Calculated properties

When the Cu-O pair (Cu on Ru's site and interstitial O) in Ru [P63/mmc] (96-site supercell, 2.83 Å apart, sharing 3 host neighbours, O beside 4 Ru) is calculated with r2SCAN, the shortest O-Ru distance is 1.87 Å.